When the junction between Si0.34375Ge0.53125Sn0.125 and Ge0.4375Si0.5625 grown on Ge0.4375Si0.5625(001) is calculated with HSE06 + spin-orbit coupling, the electron barrier from the first layer into the second is -0.0597 eV, the hole barrier from the first layer into the second is 0.485 eV, the computed first layer's gap is 0.556 eV and the computed second layer's gap is 0.981 eV. We ran HSE06 + spin-orbit coupling on the junction between GaP and Ga0.6875In0.3125P grown on Ga0.6875In0.3125P(001) and found that its electron barrier from the first layer into the second is 0.228 eV, its hole barrier from the first layer into the second is 0.0984 eV, its computed first layer's gap is 1.81 eV and its computed second layer's gap is 2.14 eV. We ran HSE06 + spin-orbit coupling on the junction between GaSb0.875As0.125 and GaSb0.125As0.875 grown on GaAs0.5Sb0.5(110) and found that its electron barrier from the first layer into the second is -0.619 eV and its computed second layer's gap is 0.450 eV. We ran HSE06 + spin-orbit coupling on the junction between AlAs and In0.0625Ga0.9375As0.8125P0.1875 grown on GaAs(001) and found that its electron barrier from the first layer into the second is -0.0645 eV, its hole barrier from the first layer into the second is -0.514 eV, its computed first layer's gap is 1.97 eV and its computed second layer's gap is 1.39 eV. When the junction between Ga0.875In0.125As and In0.0625Al0.3125Ga0.625As grown on In0.125Al0.875As(001) is calculated with HSE06 + spin-orbit coupling, the electron barrier from the first layer into the second is 0.343 eV, the hole barrier from the first layer into the second is 0.175 eV, the computed first layer's gap is 1.02 eV and the computed second layer's gap is 1.54 eV. When the junction between Ga0.625Al0.375N and Ga0.8125Al0.1875N grown on GaN(0001) is calculated with HSE06 + spin-orbit coupling, the electron barrier from the first layer into the second is -0.220 eV, the computed first layer's gap is 3.88 eV and the computed second layer's gap is 3.57 eV. We ran HSE06 + spin-orbit coupling on In0.375Al0.625As/GaAs0.8125Sb0.1875 on In0.375Al0.625As(110) and found that its electron barrier from the first layer into the second is -0.489 eV, its hole barrier from the first layer into the second is -0.563 eV, its computed first layer's gap is 1.73 eV and its computed second layer's gap is 0.675 eV. When Al0.625Ga0.375Sb/AlSb on AlSb(001) is calculated with HSE06 + spin-orbit coupling, the electron barrier from the first layer into the second is 0.0642 eV, the hole barrier from the first layer into the second is 0.193 eV, the computed first layer's gap is 1.29 eV and the computed second layer's gap is 1.54 eV. We ran HSE06 + spin-orbit coupling on the junction between AlSb and Mg0.0625Zn0.9375Te grown on AlSb(110) (remark: this method failed a lab check: barrier for electrons) and found that its electron barrier from the first layer into the second is -0.104 eV. We ran HSE06 + spin-orbit coupling on the junction between Cd0.4375Zn0.5625S and ZnSe grown on Cd0.4375Zn0.5625S(001) and found that its electron barrier from the first layer into the second is 0.346 eV, its hole barrier from the first layer into the second is -0.683 eV, its computed first layer's gap is 2.67 eV and its computed second layer's gap is 2.33 eV. When the junction between GaAs and Ga0.25In0.75As grown on In0.375Ga0.625As(001) is calculated with HSE06 + spin-orbit coupling, the electron barrier from the first layer into the second is -0.401 eV, the hole barrier from the first layer into the second is -0.0182 eV, the computed first layer's gap is 0.880 eV and the computed second layer's gap is 0.462 eV. When NaTaO3/KTa0.25Sb0.75O3 on NaTaO3(001) is calculated with a dielectric-dependent hybrid + spin-orbit coupling (remark: this method failed a lab check: barrier for electrons), the electron barrier from the first layer into the second is -1.10 eV. When Al0.375Ga0.625N/Al0.0625Ga0.9375N on ZnO(0001) is calculated with HSE06 + spin-orbit coupling, the electron barrier from the first layer into the second is -0.354 eV, the computed first layer's gap is 3.63 eV and the computed second layer's gap is 3.14 eV. We ran HSE06 + spin-orbit coupling on the junction between Ga0.375Al0.625N and GaN grown on GaN(0001) and found that its electron barrier from the first layer into the second is -0.726 eV, its computed first layer's gap is 4.31 eV and its computed second layer's gap is 3.22 eV. We ran HSE06 + spin-orbit coupling on the junction between GaSb and In0.5Ga0.5As0.5625Sb0.4375 grown on GaSb(001) and found that its electron barrier from the first layer into the second is -0.587 eV, its hole barrier from the first layer into the second is 0.239 eV, its computed first layer's gap is 0.589 eV and its computed second layer's gap is 0.241 eV. When GaAs/Al0.3125Ga0.6875As on AlAs0.875P0.125(001) is calculated with HSE06 + spin-orbit coupling, the electron barrier from the first layer into the second is 0.235 eV, the hole barrier from the first layer into the second is 0.181 eV, the computed first layer's gap is 1.31 eV and the computed second layer's gap is 1.73 eV. When the junction between In0.375Al0.625As0.1875P0.8125 and GaAs grown on GaAs(001) is calculated with HSE06 + spin-orbit coupling, the electron barrier from the first layer into the second is -0.124 eV, the hole barrier from the first layer into the second is -0.657 eV, the computed first layer's gap is 2.08 eV and the computed second layer's gap is 1.30 eV. When the junction between β-AlGaO3 and β-Al0.25In0.25Ga1.5O3 grown on β-Ga2O3(010) is calculated with a dielectric-dependent hybrid + spin-orbit coupling, the electron barrier from the first layer into the second is -1.10 eV, the computed first layer's gap is 6.12 eV and the computed second layer's gap is 5.02 eV. When the junction between MgTe0.1875Se0.8125 and ZnTe grown on ZnTe(001) is calculated with HSE06 + spin-orbit coupling, the electron barrier from the first layer into the second is 0.268 eV, the hole barrier from the first layer into the second is -1.26 eV, the computed first layer's gap is 2.98 eV and the computed second layer's gap is 1.99 eV. When the junction between GaP0.125As0.875 and In0.125Al0.75Ga0.125P0.8125Sb0.1875 grown on GaAs0.5P0.5(001) is calculated with HSE06 + spin-orbit coupling, the electron barrier from the first layer into the second is -0.352 eV, the hole barrier from the first layer into the second is 0.364 eV, the computed first layer's gap is 1.54 eV and the computed second layer's gap is 1.55 eV. When the junction between Ga0.75In0.25As and In0.75Al0.25As0.125P0.875 grown on InP(001) is calculated with HSE06 + spin-orbit coupling, the electron barrier from the first layer into the second is 0.510 eV, the hole barrier from the first layer into the second is 0.537 eV, the computed first layer's gap is 0.609 eV and the computed second layer's gap is 1.66 eV. When the junction between Ga0.9375In0.0625As and In0.25Al0.1875Ga0.5625As grown on GaAs(001) is calculated with HSE06 + spin-orbit coupling, the electron barrier from the first layer into the second is 0.0477 eV, the hole barrier from the first layer into the second is 0.0252 eV, the computed first layer's gap is 1.19 eV and the computed second layer's gap is 1.26 eV. When the junction between InP and MgSe grown on In0.3125Ga0.6875As(110) is calculated with HSE06 + spin-orbit coupling (remark: this method failed a lab check: barrier for electrons), the electron barrier from the first layer into the second is 0.665 eV. We ran HSE06 + spin-orbit coupling on Al0.4375Ga0.5625As/Hg0.4375Zn0.5625S0.5625Se0.4375 on In0.6875Al0.3125P(110) (remark: this method failed a lab check: barrier for electrons) and found that its electron barrier from the first layer into the second is -0.919 eV. We ran HSE06 + spin-orbit coupling on the junction between Ge0.03125Si0.96875 and Ge0.125Si0.875 grown on Si(001) and found that its electron barrier from the first layer into the second is 0.0245 eV, its hole barrier from the first layer into the second is -0.0998 eV, its computed first layer's gap is 1.10 eV and its computed second layer's gap is 1.02 eV. When the junction between GaAs and In0.5Al0.0625Ga0.4375As0.625P0.375 grown on GaAs(001) is calculated with HSE06 + spin-orbit coupling, the electron barrier from the first layer into the second is -0.118 eV, the hole barrier from the first layer into the second is 0.0713 eV, the computed first layer's gap is 1.30 eV and the computed second layer's gap is 1.26 eV. We ran a dielectric-dependent hybrid + spin-orbit coupling on the junction between β-Ga2O3 and β-Ga1.25Al0.75O3 grown on β-AlIn0.25Ga0.75O3(001) and found that its electron barrier from the first layer into the second is 0.647 eV, its computed first layer's gap is 5.10 eV and its computed second layer's gap is 5.80 eV. When GaAs0.75Sb0.25/In0.3125Al0.6875As on GaAs0.75Sb0.25(001) is calculated with HSE06 + spin-orbit coupling, the electron barrier from the first layer into the second is 0.442 eV, the hole barrier from the first layer into the second is 0.595 eV, the computed first layer's gap is 0.863 eV and the computed second layer's gap is 1.90 eV. When the junction between Ga0.6875In0.3125As and In0.25Al0.3125Ga0.4375P grown on GaAs(001) is calculated with HSE06 + spin-orbit coupling, the electron barrier from the first layer into the second is 0.426 eV, the hole barrier from the first layer into the second is 0.680 eV, the computed first layer's gap is 0.878 eV and the computed second layer's gap is 1.98 eV. We ran HSE06 + spin-orbit coupling on the junction between AlAs0.1875P0.0625Sb0.75 and GaSb0.5P0.5 grown on InP(001) and found that its electron barrier from the first layer into the second is -0.101 eV, its hole barrier from the first layer into the second is -0.0918 eV, its computed first layer's gap is 1.26 eV and its computed second layer's gap is 1.07 eV. When the junction between GaAs and In0.25Ga0.75As0.4375P0.5625 grown on GaAs(001) is calculated with HSE06 + spin-orbit coupling, the electron barrier from the first layer into the second is 0.0771 eV, the hole barrier from the first layer into the second is 0.217 eV, the computed first layer's gap is 1.30 eV and the computed second layer's gap is 1.60 eV. We ran HSE06 + spin-orbit coupling on the junction between Ge0.9375Si0.0625 and Si grown on Si(001) and found that its electron barrier from the first layer into the second is -0.360 eV, its hole barrier from the first layer into the second is 0.984 eV, its computed first layer's gap is 0.498 eV and its computed second layer's gap is 1.12 eV.